crystal & symmetry & theory & computed band gap [eV] \\
\hline
InAl2B2As5 & Imm2 & PBE0 & 1.41 \\